Relaxed structures from a DFT study of the reaction F* + H* → HF(g) (recombinative desorption) at two neighbouring top atoms (C-F and C-H) on otherwise H-covered 4H-SiC(000-1)

They can include metastable forms, forms that only their symmetry keeps from distorting, and reference structures, such as a clean host or a free molecule. Many lattices were held, and may come from another functional. Learned potentials proposed many of the starting structures, and made any amorphous part.

A slab (48 C, 1 F, 23 H and 48 Si atoms), relaxed in r2SCAN+rVV10 with the first 36 atoms held:
120
Lattice="10.6518 0 0 -5.3259 9.2247 0 0 0 25" pbc="T T F"
H 3.551 0 6
H 8.877 0 6
H 0.888 1.538 6
H 6.213 1.538 6
H -1.775 3.075 6
H 3.551 3.075 6
H 0.888 4.612 6
H 6.213 4.612 6
H -1.775 6.15 6
H 3.551 6.15 6
H -4.438 7.687 6
H 0.888 7.687 6
Si 3.551 0 7.49
Si 8.877 0 7.49
Si 0.888 1.538 7.49
Si 6.213 1.538 7.49
Si -1.775 3.075 7.49
Si 3.551 3.075 7.49
Si 0.888 4.612 7.49
Si 6.213 4.612 7.49
Si -1.775 6.15 7.49
Si 3.551 6.15 7.49
Si -4.438 7.687 7.49
Si 0.888 7.687 7.49
C 0 0 8.117
C 5.326 0 8.117
C 2.663 1.538 8.117
C 7.989 1.538 8.117
C 0 3.075 8.117
C 5.326 3.075 8.117
C -2.663 4.612 8.117
C 2.663 4.612 8.117
C 0 6.15 8.117
C 5.326 6.15 8.117
C -2.663 7.687 8.117
C 2.663 7.687 8.117
Si 2.664 1.535 10.01
Si 7.991 1.536 10.011
Si -0.001 3.074 10.006
Si 5.324 3.074 10.009
Si -2.66 4.612 10.006
Si 2.661 4.613 10.006
Si 5.327 6.149 10.006
Si -0.002 6.153 10.007
Si -2.664 7.685 10.011
Si 2.661 7.689 10.006
Si -0.002 9.223 10.011
Si 5.325 9.221 10.007
C 3.552 0 10.648
C 0.887 1.537 10.634
C 6.209 1.537 10.646
C -1.775 3.074 10.642
C 3.55 3.076 10.635
C 0.886 4.613 10.635
C 6.215 4.611 10.637
C -1.776 6.147 10.639
C 3.551 6.15 10.635
C 0.89 7.687 10.64
C 6.212 7.684 10.638
C 3.551 9.224 10.642
Si 0.879 1.522 12.52
Si 6.227 1.538 12.539
Si -1.771 3.072 12.528
Si 3.547 3.084 12.522
Si 0.879 4.622 12.518
Si 6.229 4.614 12.52
Si -1.771 6.149 12.527
Si 3.545 6.162 12.518
Si 0.883 7.686 12.526
Si 6.211 7.683 12.525
Si 3.549 9.223 12.529
Si -1.785 9.206 12.55
C 4.428 1.548 13.132
C 1.766 3.075 13.113
C 4.444 4.624 13.117
C 1.777 6.148 13.15
C -3.563 9.218 13.142
C 9.763 1.534 13.155
C 7.106 3.075 13.158
C -0.887 4.61 13.154
C -3.547 6.148 13.152
C -0.881 7.673 13.151
C 4.436 7.686 13.153
C 1.775 9.222 13.16
Si 1.752 3.06 15.022
Si -0.885 4.609 15.049
Si 4.466 4.634 15.023
Si 1.778 6.146 15.044
Si -3.537 6.152 15.048
Si 4.451 7.686 15.047
Si -0.878 1.528 15.05
Si 4.448 1.466 15.127
Si 7.109 3.068 15.052
Si -0.896 7.699 15.066
Si -3.516 9.214 15.058
Si 1.783 9.211 15.056
C 3.569 3.061 15.335
C 0.898 1.526 15.633
C -1.767 3.067 15.64
C 0.899 4.603 15.634
C 6.224 4.608 15.635
C -1.767 6.141 15.643
C 3.556 6.142 15.633
C -4.43 7.681 15.638
C 0.894 7.677 15.639
C -1.774 9.2 15.604
C 3.559 9.217 15.643
C 6.233 1.529 15.66
H 0.929 1.535 16.735
H -1.766 3.067 16.742
H 0.905 4.585 16.736
H 6.206 4.617 16.736
H 3.564 6.137 16.735
H -1.776 6.155 16.745
H -4.416 7.693 16.74
H 0.886 7.682 16.742
H 3.563 9.217 16.745
H 6.243 1.519 16.762
H 3.353 0.32 17.218
F 3.149 0.657 18.136

A slab (48 C, 1 F, 23 H and 48 Si atoms), relaxed in r2SCAN+rVV10 with the first 36 atoms held:
120
Lattice="10.6518 0 0 -5.3259 9.2247 0 0 0 25" pbc="T T F"
H 3.551 0 6
H 8.877 0 6
H 0.888 1.538 6
H 6.213 1.538 6
H -1.775 3.075 6
H 3.551 3.075 6
H 0.888 4.612 6
H 6.213 4.612 6
H -1.775 6.15 6
H 3.551 6.15 6
H -4.438 7.687 6
H 0.888 7.687 6
Si 3.551 0 7.49
Si 8.877 0 7.49
Si 0.888 1.538 7.49
Si 6.213 1.538 7.49
Si -1.775 3.075 7.49
Si 3.551 3.075 7.49
Si 0.888 4.612 7.49
Si 6.213 4.612 7.49
Si -1.775 6.15 7.49
Si 3.551 6.15 7.49
Si -4.438 7.687 7.49
Si 0.888 7.687 7.49
C 0 0 8.117
C 5.326 0 8.117
C 2.663 1.538 8.117
C 7.989 1.538 8.117
C 0 3.075 8.117
C 5.326 3.075 8.117
C -2.663 4.612 8.117
C 2.663 4.612 8.117
C 0 6.15 8.117
C 5.326 6.15 8.117
C -2.663 7.687 8.117
C 2.663 7.687 8.117
Si -0.001 -0.001 10.007
Si 5.326 0 10.007
Si 2.662 1.537 10.007
Si 7.989 1.537 10.007
Si -0.001 3.075 10.007
Si 5.326 3.075 10.007
Si -2.663 4.612 10.007
Si 2.662 4.613 10.006
Si -0.001 6.15 10.007
Si 5.326 6.15 10.007
Si -2.663 7.687 10.007
Si 2.662 7.688 10.007
C 3.55 0 10.64
C 8.876 0 10.641
C 0.887 1.537 10.64
C 6.214 1.537 10.64
C -1.776 3.075 10.641
C 3.55 3.075 10.639
C 0.887 4.613 10.64
C 6.213 4.612 10.64
C -1.776 6.15 10.641
C 3.55 6.15 10.64
C -4.439 7.687 10.641
C 0.887 7.687 10.642
Si 8.876 0 12.525
Si 0.886 1.535 12.522
Si 6.216 1.538 12.523
Si -1.775 3.075 12.525
Si 3.55 3.075 12.519
Si 0.886 4.615 12.522
Si 6.216 4.612 12.523
Si -1.776 6.15 12.525
Si 3.548 6.152 12.523
Si -4.439 7.687 12.525
Si 0.887 7.688 12.526
Si -1.777 9.222 12.523
C 4.437 1.538 13.147
C 1.776 3.075 13.146
C 4.437 4.612 13.147
C 1.775 0 13.154
C 7.101 0.001 13.155
C -0.888 1.537 13.154
C 7.1 3.075 13.154
C -0.888 4.613 13.155
C -3.551 6.149 13.155
C 1.775 6.15 13.154
C -0.888 7.688 13.155
C 4.437 7.687 13.155
Si 1.776 0.002 15.046
Si 7.101 -0.001 15.047
Si 4.448 1.52 15.032
Si 9.763 1.537 15.046
Si 1.754 3.075 15.032
Si 7.099 3.075 15.047
Si -0.889 4.613 15.047
Si 4.448 4.631 15.032
Si 1.776 6.148 15.047
Si -3.551 6.151 15.047
Si -0.888 7.686 15.048
Si 4.438 7.688 15.047
C 3.55 -0.001 15.642
C 8.876 0 15.64
C 0.886 1.538 15.641
C 6.213 1.537 15.642
C 3.55 3.075 15.611
C 8.874 3.075 15.639
C 0.886 4.612 15.641
C 6.213 4.613 15.641
C -1.776 6.15 15.641
C 3.55 6.151 15.641
C -4.438 7.689 15.639
C 0.888 7.686 15.64
H 3.555 0.011 16.744
H 8.876 0.001 16.743
H 0.894 1.548 16.743
H 6.199 1.539 16.744
H 8.875 3.074 16.742
H 0.894 4.602 16.743
H 6.2 4.611 16.743
H -1.777 6.149 16.743
H 3.555 6.138 16.743
H -4.438 7.689 16.742
H 0.889 7.686 16.742
F 3.55 3.075 17.074

A slab (48 C, 1 F, 23 H and 48 Si atoms), relaxed in r2SCAN+rVV10 with the first 36 atoms held:
120
Lattice="10.6518 0 0 -5.3259 9.2247 0 0 0 25" pbc="T T F"
H 3.551 0 6
H 8.877 0 6
H 0.888 1.538 6
H 6.213 1.538 6
H -1.775 3.075 6
H 3.551 3.075 6
H 0.888 4.612 6
H 6.213 4.612 6
H -1.775 6.15 6
H 3.551 6.15 6
H -4.438 7.687 6
H 0.888 7.687 6
Si 3.551 0 7.49
Si 8.877 0 7.49
Si 0.888 1.538 7.49
Si 6.213 1.538 7.49
Si -1.775 3.075 7.49
Si 3.551 3.075 7.49
Si 0.888 4.612 7.49
Si 6.213 4.612 7.49
Si -1.775 6.15 7.49
Si 3.551 6.15 7.49
Si -4.438 7.687 7.49
Si 0.888 7.687 7.49
C 0 0 8.117
C 5.326 0 8.117
C 2.663 1.538 8.117
C 7.989 1.538 8.117
C 0 3.075 8.117
C 5.326 3.075 8.117
C -2.663 4.612 8.117
C 2.663 4.612 8.117
C 0 6.15 8.117
C 5.326 6.15 8.117
C -2.663 7.687 8.117
C 2.663 7.687 8.117
Si -0.001 0 10.006
Si 5.325 0 10.007
Si 2.663 1.538 10.009
Si 7.99 1.538 10.007
Si -0.001 3.076 10.007
Si 5.325 3.075 10.008
Si -2.663 4.612 10.006
Si 2.663 4.613 10.008
Si 5.325 6.149 10.007
Si 0 6.151 10.007
Si -2.663 7.687 10.007
Si 2.664 7.688 10.006
C 3.55 0 10.641
C 8.877 0 10.641
C 0.887 1.538 10.639
C 6.214 1.538 10.639
C -1.775 3.075 10.641
C 3.55 3.076 10.644
C 0.887 4.613 10.64
C 6.214 4.612 10.64
C -1.776 6.149 10.639
C 3.55 6.151 10.64
C -4.439 7.687 10.64
C 0.888 7.688 10.639
Si 8.877 0 12.525
Si 0.881 1.54 12.522
Si 6.222 1.537 12.523
Si -1.776 3.076 12.526
Si 3.548 3.081 12.533
Si 0.884 4.616 12.524
Si 6.216 4.614 12.524
Si -1.777 6.144 12.522
Si 3.55 6.154 12.524
Si 0.893 7.686 12.522
Si 6.21 7.684 12.524
Si -1.776 9.222 12.526
C 1.769 0.001 13.142
C 4.444 1.536 13.136
C 1.767 3.076 13.147
C 4.442 4.621 13.147
C -0.884 7.68 13.139
C 7.102 -0.001 13.154
C 9.762 1.538 13.154
C 7.102 3.076 13.155
C -0.889 4.612 13.155
C 1.777 6.149 13.154
C -3.55 6.151 13.154
C 4.437 7.689 13.155
Si 1.755 0.002 15.047
Si 9.759 1.538 15.046
Si 7.102 3.078 15.048
Si -0.889 4.612 15.048
Si 1.777 6.149 15.048
Si -3.548 6.153 15.047
Si -0.875 7.667 15.041
Si 4.436 7.69 15.047
Si 1.775 9.223 15.047
Si 4.455 1.544 15.056
Si 1.762 3.076 15.053
Si 4.446 4.628 15.052
C 3.55 3.081 15.491
C -1.775 9.22 15.484
C 8.875 0.001 15.64
C 0.881 1.538 15.645
C 6.221 1.538 15.648
C -1.776 3.076 15.641
C 0.885 4.615 15.643
C 6.218 4.616 15.643
C -1.775 6.148 15.642
C 3.55 6.155 15.645
C 0.89 7.686 15.641
C 6.211 7.686 15.642
H 8.875 0.001 16.742
H 0.88 1.531 16.747
H 6.224 1.535 16.75
H -1.776 3.076 16.743
H 0.883 4.619 16.745
H 6.221 4.617 16.745
H -1.77 6.162 16.744
H 3.549 6.158 16.747
H -4.435 7.689 16.744
H 0.876 7.688 16.743
H -1.719 8.98 17.275
F -1.642 8.749 18.199

A slab (48 C, 1 F, 23 H and 48 Si atoms), relaxed in r2SCAN+rVV10 with the first 36 atoms held:
120
Lattice="10.6518 0 0 -5.3259 9.2247 0 0 0 25" pbc="T T F"
H 3.551 0 6
H 8.877 0 6
H 0.888 1.538 6
H 6.213 1.538 6
H -1.775 3.075 6
H 3.551 3.075 6
H 0.888 4.612 6
H 6.213 4.612 6
H -1.775 6.15 6
H 3.551 6.15 6
H -4.438 7.687 6
H 0.888 7.687 6
Si 3.551 0 7.49
Si 8.877 0 7.49
Si 0.888 1.538 7.49
Si 6.213 1.538 7.49
Si -1.775 3.075 7.49
Si 3.551 3.075 7.49
Si 0.888 4.612 7.49
Si 6.213 4.612 7.49
Si -1.775 6.15 7.49
Si 3.551 6.15 7.49
Si -4.438 7.687 7.49
Si 0.888 7.687 7.49
C 0 0 8.117
C 5.326 0 8.117
C 2.663 1.538 8.117
C 7.989 1.538 8.117
C 0 3.075 8.117
C 5.326 3.075 8.117
C -2.663 4.612 8.117
C 2.663 4.612 8.117
C 0 6.15 8.117
C 5.326 6.15 8.117
C -2.663 7.687 8.117
C 2.663 7.687 8.117
Si 5.326 -0.001 10.007
Si 2.664 1.537 10.009
Si 7.991 1.537 10.007
Si -0.001 3.076 10.007
Si 5.325 3.075 10.008
Si -2.663 4.611 10.006
Si 2.663 4.612 10.008
Si 0 6.15 10.007
Si 5.325 6.148 10.007
Si -2.663 7.686 10.008
Si 2.664 7.687 10.007
Si 5.325 9.224 10.006
C 3.551 -0.001 10.641
C 8.877 -0.001 10.641
C 0.887 1.537 10.638
C 6.214 1.537 10.639
C -1.775 3.074 10.641
C 3.55 3.075 10.643
C 0.887 4.612 10.64
C 6.214 4.611 10.64
C -1.776 6.148 10.639
C 3.55 6.15 10.64
C 0.889 7.687 10.639
C 6.213 7.686 10.639
Si 0.881 1.538 12.521
Si 6.221 1.536 12.522
Si -1.775 3.074 12.526
Si 3.549 3.079 12.532
Si 0.884 4.614 12.525
Si 6.216 4.612 12.524
Si -1.777 6.143 12.523
Si 3.55 6.153 12.524
Si 0.893 7.685 12.522
Si 6.21 7.682 12.523
Si -1.775 9.22 12.527
Si 3.551 9.223 12.526
C 1.769 -0.001 13.141
C 4.445 1.534 13.137
C 1.767 3.074 13.147
C 4.442 4.619 13.146
C -0.884 7.679 13.14
C 9.761 1.536 13.154
C 7.101 3.074 13.155
C -0.889 4.611 13.155
C -3.55 6.149 13.154
C 1.776 6.148 13.154
C 4.437 7.687 13.155
C 1.776 9.223 13.154
Si 9.76 1.536 15.047
Si 7.102 3.076 15.047
Si -0.89 4.61 15.048
Si 1.778 6.146 15.047
Si -3.548 6.151 15.047
Si -0.876 7.664 15.043
Si 4.437 7.687 15.048
Si -3.572 9.224 15.044
Si 1.776 9.221 15.047
Si 4.455 1.541 15.057
Si 1.762 3.074 15.052
Si 4.446 4.625 15.052
C 3.55 3.079 15.493
C -1.776 9.217 15.484
C 0.882 1.536 15.645
C 6.222 1.535 15.648
C 8.875 3.074 15.64
C 0.884 4.613 15.642
C 6.218 4.614 15.642
C -1.776 6.146 15.642
C 3.55 6.153 15.644
C 0.891 7.684 15.641
C 6.212 7.685 15.642
C 3.55 9.224 15.64
H 0.883 1.528 16.747
H 8.875 3.074 16.742
H 0.884 4.614 16.744
H 6.22 4.616 16.744
H -1.775 6.159 16.744
H 3.551 6.153 16.746
H -4.43 7.691 16.744
H 0.883 7.683 16.743
H 3.55 9.224 16.742
H 6.225 1.535 16.75
H -1.927 8.902 17.27
F -2.047 8.647 18.182
